1. orthorhombic ordered TiGe0.25Si1.75 (space group I212121): r2SCAN meta-GGA volume 14.2 Å³/atom
2. tetragonal BeGa2GeAs4 (space group I-4): r2SCAN+rVV10 volume 21.0 Å³/atom
3. BaPtO3 (space group P63cm): r2SCAN meta-GGA volume 15.5 Å³/atom
4. monoclinic CsBa2Mo2ReO12 (space group C2/c): r2SCAN meta-GGA volume 18.0 Å³/atom
5. tetragonal Li3VSe4 (space group I-42m): r2SCAN+rVV10 volume 23.4 Å³/atom
6. orthorhombic Ba2YPd3 (space group Cmcm): r2SCAN meta-GGA volume 28.0 Å³/atom
7. hexagonal Sr3Si2C12 (space group P-6m2): r2SCAN meta-GGA volume 13.5 Å³/atom
8. hexagonal MnV2Te3 (space group P63/mcm): r2SCAN meta-GGA volume 23.6 Å³/atom